DFT results

Q: What does r²SCAN give for YIn2SbO7 (space group Cmcm, orthorhombic)?
A: The bulk modulus K is 181 GPa.

Task: estimate the r²SCAN result for MnGa6 (space group P21/m, monoclinic).
Answer: bulk modulus K 60 GPa

Task: estimate the r²SCAN result for Mg3Be2Mo2N6 (space group P-3m1).
Answer: bulk modulus K 242 GPa

Q: What does r²SCAN give for PtIn (space group Pm-3m, cubic)?
A: The bulk modulus K is 161 GPa.

Q: What does GGA-PBEsol give for Hf4Zr5 (space group P63/mmc)?
A: The bulk modulus K is 105 GPa.

Q: What does r²SCAN give for beryllium silicon nitride (space group Pmc21, orthorhombic)?
A: The bulk modulus K is 243 GPa.

Q: What does r2SCAN+rVV10 give for Sn2Nb2O7 (space group P-1, triclinic)?
A: The bulk modulus K is 77 GPa.

Q: What does r2SCAN+rVV10 give for Mg2Ga2Se5 (space group P-3m1, trigonal)?
A: The bulk modulus K is 40 GPa.